Calculated properties

AlGa2InSb4 (R3m, rhombohedral) (+1.5% uniaxial deformation along [0001]) was studied in DFT (PBEsol), where its strain-induced change in total energy equals 1.754 meV per atom and its uniaxial stress (tension positive) equals 1.276 GPa.